First-principles data

We ran PBEsol+D3 on ordered BaIn1.5Ga0.5O4 in R-3m, rhombohedral and found that its CBM effective mass is 0.28 m_0.

When Ta_Mo in Co3 Mo1 Ru4 in Cmm2, orthorhombic (1 of 4 replaced) is calculated with r²SCAN, the a is 5.340 Å, the lattice constant b is 8.339 Å, the lattice parameter c is 4.608 Å, the avg. dopant–NN distance (12 neighbors) is 2.663 Å and the lattice volume change on a per-atom basis is 0.597 %.

When Ba2In5Ga3 in P-4m2 is calculated with r²SCAN, the electronic DOS in a window of about ±0.4 eV centered on the Fermi energy is 0.267 states/eV per atom.

When In_Ga (2-fold site) in Fe1 Ga5 in I4/mcm, tetragonal (1 of 20 replaced) is calculated with PBEsol (remark: doubtful), the spin polarization ratio near the Fermi energy is -17.45 %, the net spin magnetic moment per cell is 2.213 Bohr magnetons and the largest single-site spin moment (m_max) is 0.789 Bohr magnetons.

When the (10-10) surface plane of Al3 Au1 Pt2 Zr3 in P-62m, hexagonal (5.9 Å thick) is calculated with PBEsol, the electronic DOS in a window of about ±0.2 eV centered on the Fermi energy is 0.713 states/eV per atom.

We ran HSE06 on Br substituting for S in La3S4 in I-43d (1 in 16) (remark: doubtful: the average over energy may be far from the value at the Fermi level itself, and can even change the other way) and found that its electronic DOS in a window of about ±0.4 eV centered on the Fermi energy is 0.507 states/eV per atom.

When the (100) surface of Ti2Co2Pd in P4/mbm (13.5 Å film) is calculated with PBEsol, the surface energy per unit area is 2.38 J m⁻².

When neutral Li_Sb in Bi1 Li4 Rb2 Sb1 in Pmm2, orthorhombic (32-atom supercell, referenced to the pure elements) is calculated with LDA (remark: doubtful: it includes the strain energy of another functional's geometry), the formation energy is 3.63 eV.